- Mo3WN4 (molybdenum tungsten nitride) [P-6m2]: PET-OMat-S (machine-learned potential) lowest optical phonon at the zone centre (negative if imaginary) 129.1 cm⁻¹
- intermetallic TaNbMo3 [R3m]: PBEsol volume 16.1 Å³/atom
- Sb2N4SeS3 [Cm]: r2SCAN+D3(BJ) volume 23.5 Å³/atom
- YScOSe2 [P4/nmm]: r2SCAN volume 20.7 Å³/atom